[r²SCAN+rVV10] tetragonal P42/nmc Hf0.5Zr0.5O2 co-doped with V on 6.25% of cation sites and N on 3.12% of anion sites, no applied stress, one SQS realization with cell contents Hf15Zr15V2O62N2 (remark: this method missed its lab check; the cell is held, and may deform if free): ⟨ε^S⟩, static relative permittivity = 56.9, lowest principal static dielectric constant at constant strain = 19.7, intermediate principal static dielectric constant (strain-clamped) = 62.1, largest principal static dielectric constant at fixed strain = 88.9